First-principles data

formula; space group; theory; remark; enthalpy of formation [eV atom⁻¹]
K2HgNiF6; Fm-3m; PBE+U; -; -2.44
B8MoW3; P3m1; GGA-PBE; -; -0.36
Si3Sn5; P3m1; PET-OMAD-S (machine-learned potential); -; 0.15
cubic perovskite AgF3Mg; -; DFT-LDA; -; -2.85
CO4Pb; P4/nbm; r²SCAN; doubtful: it includes the strain energy of another functional's geometry; -0.84
Sn5ZnO6; Pm; PBE+D3(BJ); -; -1.30
O6SnSr2Ti; C2/m; SevenNet-l3i5 (machine-learned potential); -; -2.68
MgO2Zn; R-3m; MACE-MPA-0 (machine-learned potential); -; -2.13
AsGaIn2Sb2; P3m1; r2SCAN+D3(BJ); -; -0.25
Cd2MgS2Se; P3m1; PBE+D3(BJ); -; -0.90
Mg2S3SeZn2; P3m1; PET-OMat-S (machine-learned potential); -; -1.08
C6MoNb3Ta2; P3m1; r²SCAN; -; -0.58